DFT results

- clean Ru(0001) surface, C atom (in CH3; bonded to 3 H, and to 3 Ru of the surface; one of 2 alike) of reacted GaMe3 (split into CH3Ga (on Ru) and 2 × CH3 (on Ru)), surface concentration Γ = 0.99 nm⁻²: r2SCAN ΔSCF on r2SCAN+rVV10 geometries (remark: not checked against measurements; other products may be lower) core-level C 1s binding-energy shift (relative to C bonded to 3 H and Ga in gaseous GaMe3, after adding the adsorbate-free surface's work function) -0.38 eV, initial-state part of the C 1s shift (relative to C bonded to 3 H and Ga in gaseous GaMe3, after adding the adsorbate-free surface's work function) 2.70 eV, final-state (screening) part of the C 1s shift (relative to C bonded to 3 H and Ga in gaseous GaMe3, after adding the adsorbate-free surface's work function) -3.08 eV
- clean Co(0001) surface, C atom (in C2H6Si; bonded to 3 H and Si; one of 2 alike) of reacted SiMe3Cl (split into C2H6Si (on Co), CH3 (on Co) and Cl (on Co)), surface concentration Γ = 1.19 nm⁻²: PBEsol ΔSCF on r2SCAN+rVV10 geometries (remark: not checked against measurements; other products may be lower) core-level C 1s binding-energy shift (relative to C bonded to 3 H and Si in gaseous SiMe3Cl, after adding the adsorbate-free surface's work function) -1.31 eV
- a-SiO$_{2}$ functionalized with OH at 4.1 groups/nm², C atom (in a molecule with no bond to the surface; bonded to 3 H and O) of intact adsorbed Hf(MeCp)2Me(OMe), surface concentration Γ = 0.69 nm⁻²: r2SCAN ΔSCF on r2SCAN+rVV10 geometries (remark: not checked against measurements; one small patch, and a learned potential made the glass; the surface is metastable, as it has a lower form) core-level C 1s binding-energy shift (relative to C bonded to 3 H and O in gaseous Hf(MeCp)2Me(OMe)) 0.12 eV, initial-state part of the C 1s shift (relative to C bonded to 3 H and O in gaseous Hf(MeCp)2Me(OMe)) 0.71 eV, final-state (screening) part of the C 1s shift (relative to C bonded to 3 H and O in gaseous Hf(MeCp)2Me(OMe)) -0.59 eV
- β-Si$_{3}$N$_{4}$(0001) surface with 6.0 NH$_{2}$ and 6.0 NH groups per nm², C atom (in C7H9Ru; bonded to H, 2 C and Ru; one of 4 alike) of the adsorbed product of the step N-H* + Ru(EtCp)2 → N-Ru(EtCp)* + EtCpH, surface concentration Γ = 0.67 nm⁻²: HSE06 ΔSCF on r2SCAN+rVV10 geometries (remark: not checked against measurements; the product may have lower forms) core-level C 1s binding-energy shift (relative to C bonded to H, 2 C and Ru in gaseous Ru(EtCp)2, 1.43, 1.43 and 2.18 Å from its heavy neighbours) -1.07 eV